DFT results

O4SiZn2-III (Pnma) was studied in DD-r2SCANH with spin-orbit coupling, where its calculated E_g equals 6.59 eV. Measurements on O4SiZn2 (willemite, R-3) find a band gap of 5.4 eV. The (100) surface of Rb4BaF5 (I4/m) was studied in r2SCAN, where its surface energy equals 0.20 J m-2. Within perturbation theory (r2SCAN), tetragonal In2S8Zn5 (I-4m2) is found to have an AMSET input high-frequency relative permittivity of 5.6. orthorhombic AgInMg2S4 (Pmn21) was studied in TASK, where its calculated E_g equals 3.31 eV. rhombohedral Bi6MoO12 (R-3) was studied in r2SCAN+rVV10, where its mass density equals 8.92 g/cm^3, its formation energy with respect to competing phases equals 27 meV atom⁻¹ and its cohesive energy of the solid equals 4.42 eV/atom. Within r2SCAN, Pt2AuPb4 (R-3m) is found to have a mass density of 13.63 g/cm^3, a formation energy with respect to competing phases of -7 meV atom⁻¹, a cohesive energy of the solid of 3.95 eV/atom and a density of states at the Fermi level of 0.38 per eV per atom. Within r2SCAN, Cu2CdSiSe4 (P-42m) is found to have a net spin moment of 0.00 μ_B/atom. Within a calculation of effective masses (r2SCAN on HSE06's structure, without spin-orbit coupling), cubic BeSe4Zn3 (P-43m) is found to have an electron effective mass for density of states calculations of 0.16 m₀, a hole DOS mass of 2.55 m₀, an average hole effective mass of 0.76 m₀, a closest approach in energy of the next band to the lowest conduction band in the vicinity of the CBM of 0.88 eV, an electron effective mass in the lightest direction of 0.17 m₀ and a heaviest principal electron mass of 0.17 m₀. Within HSE06, orthorhombic CaO6SnTi2 (Pmn21) is found to have a calculated E_g of 2.07 eV. orthorhombic AlInS2Se (Cmc21) was studied in HSE06, where its atomic volume equals 25.5 Å³/atom. tetragonal BaSe3 (P-421m) was studied in r2SCAN, where its mass density equals 5.36 g/cm^3, its formation energy with respect to competing phases equals -20 meV atom⁻¹ and its cohesive energy of the solid equals 3.65 eV/atom. Experiment gives it a density of 5.52 g/cm³ (BaS3 type, X-ray powder diffraction). Cd3BeTe4 (P-43m) was studied in r2SCAN+rVV10, where its atomic volume equals 31.2 Å³/atom.